Computed values

| crystal | space group | case | method | result | experiment |
|---|---|---|---|---|---|
| tetragonal CuIn2AsS2 | I-4m2 | - | r²SCAN | ρ_calc 5.08 g/cc; formation energy ΔEcp relative to the most competing phases 34 meV per atom; cohesive energy Ec 3.43 eV atom⁻¹ | - |
| rhombohedral In3AlO6 | R-3 | - | r²SCAN | ρ_calc 6.57 g/cc; formation energy ΔEcp relative to the most competing phases 25 meV per atom; cohesive energy Ec 4.96 eV atom⁻¹ | - |
| orthorhombic ZnAl2GeN4 | Pmn2_1 | - | r²SCAN | ρ_calc 4.73 g/cc; formation energy ΔEcp relative to the most competing phases -3 meV per atom; cohesive energy Ec 4.95 eV atom⁻¹ | - |
| triclinic CdBiAs | P1 | - | r2SCAN+rVV10 | ρ_calc 8.35 g/cc; formation energy ΔEcp relative to the most competing phases 161 meV per atom; cohesive energy Ec 2.24 eV atom⁻¹; D(EF) 0.39 per eV per atom | - |
| Ta2NiRh5 | Pbam | - | revTPSS | ρ_calc 13.97 g/cc; D(EF) 0.65 per eV per atom | - |
| tetragonal CuCoBr4 | I-4 | - | r²SCAN | ρ_calc 4.09 g/cc; formation energy ΔEcp relative to the most competing phases 36 meV per atom; cohesive energy Ec 2.83 eV atom⁻¹ | - |
| high-pressure orthorhombic FeP4 | - | - | r²SCAN | ρ_calc 4.24 g/cc; formation energy ΔEcp relative to the most competing phases 27 meV per atom; cohesive energy Ec 3.97 eV atom⁻¹ | density = 4.22 g/cm³ (orthorhombic high-pressure (p), 298 K, X-ray density) |
| cubic K3GaF6 | Fm-3m | - | r²SCAN | ρ_calc 3.04 g/cc; formation energy ΔEcp relative to the most competing phases 24 meV per atom; cohesive energy Ec 4.10 eV atom⁻¹ | - |
| tetragonal Sc2HfN3 | I4/mmm | - | r²SCAN | ρ_calc 7.54 g/cc; formation energy ΔEcp relative to the most competing phases 7 meV per atom; cohesive energy Ec 6.95 eV atom⁻¹; D(EF) 0.17 per eV per atom | - |
| orthorhombic TmMn2O5 | Pbam | - | r²SCAN | ρ_calc 7.05 g/cc; formation energy ΔEcp relative to the most competing phases -44 meV per atom | density = 6.9 g/cm³ (X-ray) |
| Zr4C2O | C2/m | - | r²SCAN | ρ_calc 6.61 g/cc; formation energy ΔEcp relative to the most competing phases 55 meV per atom; cohesive energy Ec 7.26 eV atom⁻¹; D(EF) 0.35 per eV per atom | - |
| orthorhombic Pd4Si | Cmmm | - | r²SCAN | ρ_calc 9.95 g/cc; formation energy ΔEcp relative to the most competing phases 20 meV per atom; cohesive energy Ec 4.69 eV atom⁻¹; D(EF) 0.37 per eV per atom | Pd4Si (triclinic, P-1): density = 10.67 g/cm³ (calculated from X-ray cell) |
| cubic Nd3BiO6 | Ia-3 | - | r²SCAN | ρ_calc 7.11 g/cc; formation energy ΔEcp relative to the most competing phases 42 meV per atom | - |
| tetragonal Zr4CuAl | I422 | - | r²SCAN | ρ_calc 6.32 g/cc; formation energy ΔEcp relative to the most competing phases 28 meV per atom; cohesive energy Ec 5.28 eV atom⁻¹; D(EF) 0.68 per eV per atom | - |
| Sr2ZnTeO6 | R-3 | - | r2SCAN+U | ρ_calc 6.13 g/cc | - |
| NiOsF6 | R-3 | - | r²SCAN | ρ_calc 6.18 g/cc; formation energy ΔEcp relative to the most competing phases 4 meV per atom; cohesive energy Ec 4.26 eV atom⁻¹ | - |
| SrZn | Pnma | - | r2SCAN+rVV10 | ρ_calc 4.12 g/cc; cohesive energy Ec 2.00 eV atom⁻¹; D(EF) 0.783 per eV per atom | - |
| triclinic LaB2O4Cl | P-1 | - | r2SCAN+rVV10 | ρ_calc 4.04 g/cc; formation energy ΔEcp relative to the most competing phases 8 meV per atom; cohesive energy Ec 6.70 eV atom⁻¹ | - |
| orthorhombic TlSbTeO6 | Imma | nonmagnetic calculation | r²SCAN | ρ_calc 6.94 g/cc; cohesive energy Ec 3.90 eV atom⁻¹ | - |
| orthorhombic Rb3InBi2 | Ibam | - | r²SCAN | ρ_calc 4.69 g/cc; formation energy ΔEcp relative to the most competing phases -15 meV per atom; cohesive energy Ec 2.03 eV atom⁻¹ | - |
| Ba3CdTa2O9 | P-3m1 | - | r²SCAN | ρ_calc 7.84 g/cc; formation energy ΔEcp relative to the most competing phases -50 meV per atom; cohesive energy Ec 6.28 eV atom⁻¹ | - |
| rhombohedral MgHfN2 | R-3m | - | r²SCAN | ρ_calc 8.57 g/cc; formation energy ΔEcp relative to the most competing phases 14 meV per atom; cohesive energy Ec 6.11 eV atom⁻¹ | - |
| tetragonal V8Rh | I4/mmm | - | r²SCAN | ρ_calc 7.14 g/cc; formation energy ΔEcp relative to the most competing phases 2 meV per atom; cohesive energy Ec 4.92 eV atom⁻¹; D(EF) 1.17 per eV per atom | - |
| tetragonal ScZrPt6 | P4/mmm | - | r²SCAN | ρ_calc 16.95 g/cc; formation energy ΔEcp relative to the most competing phases -3 meV per atom; cohesive energy Ec 6.61 eV atom⁻¹; D(EF) 0.40 per eV per atom | - |
| zinc blende BeSe | - | - | r²SCAN | ρ_calc 4.25 g/cc; formation energy ΔEcp relative to the most competing phases -939 meV per atom; cohesive energy Ec 4.10 eV atom⁻¹ | density = 4.32 g/cm³, cohesive energy = 725 kJ/mol (heats of formation) |
| rhombohedral HfTiC2 | R-3m | - | r2SCAN+rVV10 | ρ_calc 9.22 g/cc; formation energy ΔEcp relative to the most competing phases 46 meV per atom; cohesive energy Ec 7.78 eV atom⁻¹; D(EF) 0.12 per eV per atom | - |
| cubic TiRh3 | Pm-3m | - | r²SCAN | ρ_calc 10.62 g/cc; formation energy ΔEcp relative to the most competing phases -58 meV per atom; cohesive energy Ec 5.92 eV atom⁻¹; D(EF) 0.83 per eV per atom | density = 10.51 g/cm³ |
| orthorhombic Ba3Bi5 | Fdd2 | - | r2SCAN+rVV10 | ρ_calc 7.82 g/cc; formation energy ΔEcp relative to the most competing phases 2 meV per atom; cohesive energy Ec 3.33 eV atom⁻¹; D(EF) 0.38 per eV per atom | - |
| hexagonal La4Pd3Te | P6_3/mmc | - | r2SCAN+rVV10 | ρ_calc 7.17 g/cc; formation energy ΔEcp relative to the most competing phases 88 meV per atom; cohesive energy Ec 5.08 eV atom⁻¹; D(EF) 0.30 per eV per atom | - |
| trigonal Nb3TeI7 | P3m1 | - | r2SCAN+rVV10 | ρ_calc 6.07 g/cc; formation energy ΔEcp relative to the most competing phases -39 meV per atom; cohesive energy Ec 3.67 eV atom⁻¹ | - |
| tetragonal Cr2Ru | I4/mmm | - | r²SCAN | ρ_calc 8.72 g/cc; formation energy ΔEcp relative to the most competing phases 160 meV per atom; cohesive energy Ec 4.26 eV atom⁻¹; D(EF) 1.05 per eV per atom | - |
| CaGa2I6 | R3 | - | r2SCAN+rVV10 | ρ_calc 4.37 g/cc; formation energy ΔEcp relative to the most competing phases -17 meV per atom; cohesive energy Ec 2.85 eV atom⁻¹ | - |